DFT results

With r²SCAN, we obtain for Ga6Co5 in Immm an atomic volume of 12.3 Å³ per atom.
With HSE, we obtain for Ni3Sc2Y(110) in P4/mmm (slab thickness = 6.8 Å) (remark: doubtful: it includes the strain energy of another functional's geometry) an E_surf of 1.26 J/m^2.
With r2SCAN+D3(BJ), we obtain for the (010) surface of LaTaN2O in Pmc21 (11.3 Å film) a valence band maximum below the vacuum level of 5.10 eV.
With GGA-PBEsol, we obtain for InAlMg6Sr in P4mm a DOS near EF (about ±0.4 eV) of 0.417 states/eV per atom, a Voigt–Reuss–Hill shear modulus of 20.70 GPa, a Hill-averaged Young's modulus of 52.74 GPa, a maximum phonon frequency at Γ (simulation cell) of 273.5 cm^-1, an alloy formation enthalpy from the P4/mmm parent compounds SrMg6Al2 and SrMg6In2 of -0.810 meV atom⁻¹ and a Voigt-Reuss-Hill Poisson ratio ν_VRH of 0.274.
Calculations on the Ga(In) defect in InPt7 in Fm-3m (1 in every 8 substituted) with r²SCAN yield a length of lattice vector a of 7.944 Å, an avg. dopant–NN distance (12 neighbors) of 2.769 Å and a volume change per atom of -0.460 %.
With GGA-PBEsol, we obtain for the Mn(Cr) defect in Cr3Zr2Si in P63/mmc (1 in every 18 substituted) a DOS near EF (about ±0.4 eV) of 0.846 states/eV per atom.
With BEEF-vdW, we obtain for the neutral V(Mg) defect (site 3 of 3) in Mg5CaSe6 in C2/m (pure-element reservoirs, 36-atom supercell) (remark: doubtful: it includes the strain energy of another functional's geometry) a ΔEf of 4.26 eV.
With HSE, we obtain for Al2MnCr in P4mm (remark: doubtful: it includes the strain energy of another functional's geometry) a ΔEf of 0.52 eV/atom.
Calculations on a neutral Mo-on-S antisite (site 2 of 3) in Mo3VS6Se2 in P-6m2 (36-atom cell) with r²SCAN yield a total spin moment per cell of 4.994 μ_B and a maximum local spin moment of 1.956 μ_B.
Calculations on the neutral Y(i) defect in GaCu2Y2 in C2/m (pure-element reservoirs, 35-atom supercell) with PET-OMat-S (machine-learned potential) yield a ΔEf of 2.92 eV.
Calculations on the Sr(La) defect in Al4CuAg3La2 in C222 (1 in every 6 substituted) with r2SCAN+SOC (remark: doubtful: it includes the strain energy of another functional's geometry) yield a substitution energy of 0.68 eV.
With GGA-PBEsol, we obtain for ZrCu3NaSe2S2 in Cmm2 an atomic volume of 21.2 Å³ per atom.